Formula	Case	Theory	Remark	Result
clean germanium (001) surface with a 2×1 reconstruction	reaction P(SiH3)3(g) → P(SiH3)2* + SiH3* (dissociative adsorption; the two halves go to facing atoms of two dimer rows) at whichever two nearby dimer atoms give the lowest path (bare Ge and bare Ge), lateral cell area of 2.56 nm²	transition-state theory on HSE06-D3(BJ)//r2SCAN+rVV10	r2SCAN+rVV10 missed its lab check on barriers	log10 of the surface reaction rate constant in s⁻¹, starting from the adsorbed state, at 300 °C 9.3; log10 of the surface reaction rate constant in s⁻¹, starting from the adsorbed state, at 400 °C 9.7; log10 of the surface reaction rate constant in s⁻¹, starting from the adsorbed state, at 500 °C 9.9
fluorinated α-Al₂O₃(0001), θ(F) = 10.2 nm⁻²	ligand transfer F* + Zn(CH3)2 → CH3* + ZnF(CH3), which hands CH3 to a top Al atom (originally bonded to 2 O and 2 F), A = 1.37 nm² per surface cell	transition-state theory on HSE06-D3(BJ)//r2SCAN+rVV10	r2SCAN+rVV10 missed its lab check on barriers; the products lie above the transition state; the starting site has a lower form	log10 of the surface reaction rate constant in s⁻¹ at 150 °C, from the adsorbed state 10.7; log10 of the surface reaction rate constant in s⁻¹ at 250 °C, from the adsorbed state 10.9; log10 of the surface reaction rate constant in s⁻¹ at 350 °C, from the adsorbed state 11.1
otherwise uncovered silicon (001) surface with 2×1 periodicity	reaction SiHCl2* → SiCl2* + H* (decomposition of an adsorbed fragment; the group's H moves to a surface Si atom that is three or more bonds from its site, and its Si atom bonds to a surface Si atom that is two bonds from its site) at the two atoms of one dimer (Si-SiHCl2 and Si-H), lateral cell area of 2.36 nm²	transition-state theory on HSE06-D3(BJ)//r2SCAN+rVV10	r2SCAN+rVV10 missed its lab check on barriers; a lower path may exist; the reference surface relaxed to a lower form	log₁₀ of the first-order rate constant for barrier crossing at 400 °C, in s⁻¹ 1.5; log₁₀ of the first-order rate constant for barrier crossing at 600 °C, in s⁻¹ 4.0; log₁₀ of the first-order rate constant for barrier crossing at 800 °C, in s⁻¹ 5.6; log₁₀ of the first-order rate constant for barrier crossing at 1000 °C, in s⁻¹ 6.7
α-quartz SiO₂(101̄0) with 7.6 vicinal silanols per nm²	etch step (*O)3Si(OH) + HF(g) + NH3(g) → (*O)2SiF(OH) + *OH + NH3(g) (HF breaking the Si-O back bond, with NH3 as the proton's relay), 1.31 nm² slab model	transition-state theory on r2SCAN+rVV10	this method missed its lab check on barriers; a higher saddle may lie on the way; a proton is already shared or passed in the adsorbed state; the products lie above the transition state	log10 k (k in s⁻¹, reaction from the adsorbed state, 25 °C) -15.8; log10 k (k in s⁻¹, reaction from the adsorbed state, 250 °C) -3.4; log10 k (k in s⁻¹, reaction from the adsorbed state, 600 °C) 3.3